First-principles data

Na2PdC2 [P-3m1, #164] by r²SCAN+rVV10 → E_f 0.00 eV atom⁻¹